DFT results

At the r²SCAN+D4 level, Rh2Nb4Te13 (C2/m) shows a magnetic moment of 0.00 μB per atom. According to DD-RSH-CAM with spin-orbit coupling, ZnInGaO4 (R3m) has a computed excess of the least direct gap over the band gap by DD-RSH-CAM of 0.00 eV. According to r²SCAN+rVV10, GaCsTe2 (I-42d) has a magnetic moment of 0.00 μB per atom. At the r²SCAN level, the (100) face of Au2Cs3 (Pnma) shows a surface energy of 0.15 J/m². At the r²SCAN level, SnGa4O8 (C2/m) shows a density of 5.79 g/cm³, an energy above competing phases of 9 meV/atom and a cohesive energy of 4.86 eV/atom. According to r²SCAN, the (0001) face of InBiSe3 (R3m) (remark: from the mean of two unlike faces) has a semilocal ionisation energy of 5.99 eV and a semilocal electron affinity of 4.84 eV. According to HSE06 with spin-orbit coupling, BiAg2KS3 (P-1) has an excess of the least direct gap over the band gap by HSE06 with spin-orbit coupling of 0.06 eV and a narrowing of HSE06's band gap by spin-orbit coupling of 0.19 eV. At the HSE level, SnAu2SrS4 (I222) shows a formation energy of -0.78 eV per atom. According to HSE, Pb8ThTi7O32 (Fmm2) has a formation energy of -1.92 eV per atom. At the r²SCAN level, Ne in an interstitial position (Ne(i)) in ditungsten carbide (Pbcn) shows a binding energy of one added Ne atom of -7.29 eV, a volume that one added Ne atom takes up of 11.1 Å³ and a change of the cell's net moment with one Ne atom added of 0.00 μB. According to r²SCAN+rVV10, TeS4O14 (P21/c) has a magnetic moment of 0.00 μB per atom. According to r²SCAN, Ga2Pd2Sm (I4/mmm) has a density of 8.96 g/cm³, an energy above competing phases of 26 meV/atom and a states at Fermi level of 0.67 per eV per atom. In experiments on SnO (P4/nmm), the band gap is 0.7 eV. At the HSE level, α-tin monoxide (P4/nmm) shows a computed band gap of 0.75 eV. According to r²SCAN+rVV10, GdHBrF (R-3m) has a largest atomic moment of 6.85 μB, a magnetisation of 0.00 T and a lead of parallel spins over the best other order of -3 meV per magnetic atom. At the RPBE level, the (001) surface of Ta6Nb3Te2S3 (P21/m) (remark: on (001), next to Nb) shows a barrier to splitting gaseous H2O in RPBE of 0.58 eV, a barrier to splitting adsorbed H2O in RPBE of 0.95 eV, a transition-state energy for splitting H2O in RPBE of 0.581 eV and an energy of H2O's fragments side by side in RPBE of -0.52 eV. At the the study of a defect (r²SCAN, along one configuration coordinate) level, Ru on the vanadium site (Ru(V)) in zircon-type scandium vanadate shows a width of the defect's emission band at half its height, at 300 K of 0.64 eV and a defect's Huang-Rhys factor of 13.7.